Simulation summary

## a-SiO₂ with an OH site density of 4.1 sites/nm², H2O adsorbed on a full inhibitor layer of butyltrihydroxysilane (bound by Si(nBu)(OH)3 + H* → SiC4H11O2* + H2O; 2.8 per nm²), lateral cell area 1.45 nm², under 10 Pa of gas
transition-state theory on HSE06-D3(BJ)//r²SCAN+rVV10 results
remark: r2SCAN+rVV10 missed its lab check on layers' densities and losses; one patch of a glass that a learned potential made; the slab has a lower form
log10 of the equilibrium fractional coverage by the intact molecule at 250 °C, ignoring reactions: -5.1

## a-HfO₂ with an OH site density of 6.7 sites/nm², (cyclopentadienyl)tris(dimethylamido)hafnium adsorbed on a full inhibitor layer of trimethoxy(phenyl)silane (bound by SiPh(OMe)3 + H* → SiC8H11O2* + CH4O; 2.5 per nm²), A = 1.19 nm² per cell
r²SCAN+rVV10 results
remark: not checked against measurements; one patch of a glass that a learned potential made
molecular adsorption energy, E(surface + molecule) − E(surface) − E(molecule): -0.79 eV

## Ru(0001), with a full layer of H in fcc hollows, reaction Ru(dmbd)(CO)3 → Ru(dmbd)(CO)2* + CO* (Ru(dmbd)(CO)3 = tricarbonyl(2,3-dimethylbutadiene)ruthenium), 1.01 nm² cell
rev-vdW-DF2//r²SCAN+rVV10 results
remark: not checked against measurements
ΔE, separated reactants → adsorbed products: -0.13 eV

## bare TiN(100), reaction [C5H9O2]* + Mo(CO)6 → [C5H9O2]Mo(CO)5* + CO at a full inhibitor layer of pivalic acid (bound by tBuCOOH → C5H9O2* + ½ H2; 3.9 per nm²), 1.78 nm² cell, gas at 10 Pa
transition-state theory on rev-vdW-DF2//r²SCAN+rVV10 results
remark: not checked against measurements; from a constrained structure, not a true saddle; its electronic state is in doubt; the final products' energy is unknown; the reference layer relaxed to a lower form; with estimated vibrations
log10 of the net rate per site in s⁻¹ at 150 °C, ignoring competing reactions: -67.2
log10 of the net rate per site in s⁻¹ at 250 °C, ignoring competing reactions: -54.7
log10 of the net rate per site in s⁻¹ at 350 °C, ignoring competing reactions: -46.2